Simulation summary

gaseous BF2Br, name: bromodifluoroborane | binary-encounter-Bethe (BEB) theory on G0W0 levels//ωB97X-D3(BJ) (remark: this method missed its lab check) | peak electron-impact total ionization cross section (TICS) 7.39 Å²